Calculated properties

PBE run on LiBSe2(11-20) surface (No. 156), 7.0 Å thick film (remark: doubtful: it includes the strain energy of another functional's geometry) finished: surface energy per unit area = -0.35 J/m2
AM05 run on PbCdSnTe3(11-20) surface (No. 156), 8.8 Å thick film finished: calculated minimum direct energy gap = 0.945 eV